Calculated properties

| Compound | Space group | Method | Remark | Energy of mixing from Na2S3 and Na2Se3 in the Cmc21 structure [meV/atom] |
|---|---|---|---|---|
| monoclinic ordered Na2Se0.5S2.5 | Cm | r2SCAN meta-GGA | - | 1.633 |
| orthorhombic Na2Se2S | Cmc21 | HSE03 | doubtful: it includes the strain energy of another functional's geometry | 25.45 |